Computed values

## Bi2TiO5 in Cmc21
r²SCAN results
remark: with most of the surface rearranged
degree of flatness of the equilibrium particle shape: 1.09
average surface energy of the equilibrium crystal shape: 0.73 J m⁻²

## Na2GeOS2 in Cmc2_1
r²SCAN results
degree of flatness of the equilibrium particle shape: 1.758
Wulff area ratio A_{hkl}/A_total for the dominant form: 42 %
average surface energy of the equilibrium crystal shape: 0.28 J m⁻²
ΔE_f (5 nm particle): -1.280 eV per atom

## ordered Sc0.5Al0.5N in Pna2_1
r²SCAN results
degree of flatness of the equilibrium particle shape: 1.03
average surface energy of the equilibrium crystal shape: 2.001 J m⁻²
ΔE_f (5 nm particle): -1.528 eV per atom

## ordered Cd0.8Zn0.2Se in R3m
r²SCAN+rVV10 results
degree of flatness of the equilibrium particle shape: 1
average surface energy of the equilibrium crystal shape: 0.46 J m⁻²
sphericity Ψ of the equilibrium particle shape: 0.90

## MgCd2O3 in Cmc2_1
r²SCAN results
degree of flatness of the equilibrium particle shape: 1.07
average surface energy of the equilibrium crystal shape: 1.17 J m⁻²
ΔE_f (5 nm particle): -1.615 eV per atom

## Hf3SnO8 in P2
r²SCAN+rVV10 results
degree of flatness of the equilibrium particle shape: 1.11
Wulff area ratio A_{hkl}/A_total for the dominant form: 32 %
sphericity Ψ of the equilibrium particle shape: 0.93

## Ba4AgAuO6 in Cmcm
r²SCAN results
degree of flatness of the equilibrium particle shape: 1.164
Wulff area ratio A_{hkl}/A_total for the dominant form: 26 %
average surface energy of the equilibrium crystal shape: 0.72 J m⁻²
ΔE_f (5 nm particle): -1.984 eV per atom
sphericity Ψ of the equilibrium particle shape: 0.91

## CuHg2AlTe4 in Pmn2_1
r²SCAN+rVV10 results
degree of flatness of the equilibrium particle shape: 1.127
Wulff area ratio A_{hkl}/A_total for the dominant form: 45 %
average surface energy of the equilibrium crystal shape: 0.32 J m⁻²
ΔE_f (5 nm particle): -0.190 eV per atom

## CdGa6Te10 in C2
r²SCAN+rVV10 results
degree of flatness of the equilibrium particle shape: 1.145
Wulff area ratio A_{hkl}/A_total for the dominant form: 18 %
average surface energy of the equilibrium crystal shape: 0.48 J m⁻²

## ordered In0.5Al0.5N in Pmc2_1
r²SCAN results
degree of flatness of the equilibrium particle shape: 1.03
average surface energy of the equilibrium crystal shape: 1.973 J m⁻²
ΔE_f (5 nm particle): -0.618 eV per atom

## Sc2TiO5 in Cmc2_1
r²SCAN results
degree of flatness of the equilibrium particle shape: 1.2
Wulff area ratio A_{hkl}/A_total for the dominant form: 46 %
average surface energy of the equilibrium crystal shape: 1.005 J m⁻²
sphericity Ψ of the equilibrium particle shape: 0.86

## Ni3Se8 in R-3
r²SCAN+rVV10 results
degree of flatness of the equilibrium particle shape: 1.03
average surface energy of the equilibrium crystal shape: 0.61 J m⁻²
ΔE_f (5 nm particle): -0.165 eV per atom
sphericity Ψ of the equilibrium particle shape: 0.94

## Mg3MoN4 in Pmn2_1
r²SCAN results
degree of flatness of the equilibrium particle shape: 1.17
average surface energy of the equilibrium crystal shape: 1.43 J m⁻²

## CsTaB2O6 in Pmn2_1
r²SCAN results
degree of flatness of the equilibrium particle shape: 2.41
average surface energy of the equilibrium crystal shape: 0.76 J m⁻²